Simulation summary

## Zr3WGe3Si5 [P2]
r2SCAN+rVV10 results
average DOS within approximately ±0.4 eV of the Fermi level: 0.262 states/eV per atom

## TaNbSSe3 [P3m1], +3% biaxial strain in the (0001) plane, other dimensions held
LDA results
remark: doubtful
average DOS within approximately ±0.4 eV of the Fermi level: 0.712 states/eV per atom

## La2Ba2CuO6 [I4/mmm], on the lattice of Tl2Ba2CuO6
PBE results
average DOS within approximately ±0.4 eV of the Fermi level: 0.130 states/eV per atom

## InCuO [Cmme]
r2SCAN+D3(BJ) results
average DOS within approximately ±0.4 eV of the Fermi level: 0.157 states/eV per atom

## Pt2GeSi [P21/c], on the lattice of Ni2GeSi
WC results
average DOS within approximately ±0.4 eV of the Fermi level: 0.221 states/eV per atom

## CoNi3Si8 [Cmmm]
LAK results
average DOS within approximately ±0.4 eV of the Fermi level: 0.149 states/eV per atom

## Nb2Ti6Si7Ge [Pmmm], at 6 GPa
LDA results
average DOS within approximately ±0.4 eV of the Fermi level: 0.589 states/eV per atom

## W2TiReS8 [P3m1], -1% uniaxial strain along [11-20]
PBE+D3(BJ) results
remark: doubtful
average DOS within approximately ±0.4 eV of the Fermi level: 0.302 states/eV per atom
DOS spin polarization near E_F: 12.00 %
maximum site-projected spin moment: 0.291 μB

## TiMo2VTe8 [Pm]
vdW-DF-cx results
average DOS within approximately ±0.4 eV of the Fermi level: 0.515 states/eV per atom

## PdNi2Si3 [P4mm], +2% uniaxial strain along [100], other dimensions held
LDA results
average DOS within approximately ±0.4 eV of the Fermi level: 0.280 states/eV per atom
elastic strain energy: 2.797 meV/atom
uniaxial stress (+ tensile, − compressive): 3.813 GPa

## W2ReO9 [P4/mmm]
LAK results
average DOS within approximately ±0.4 eV of the Fermi level: 0.142 states/eV per atom

## NbWAl10 [P312], +3% biaxial strain in the (0001) plane, other dimensions held
PW91 results
remark: doubtful
average DOS within approximately ±0.4 eV of the Fermi level: 0.311 states/eV per atom